When Ni2Rh6Pd [C2/m] is calculated with r²SCAN, the Pd NQCC (absolute value) is 11.1 MHz and the highest Pd NQR frequency is 3.06 MHz.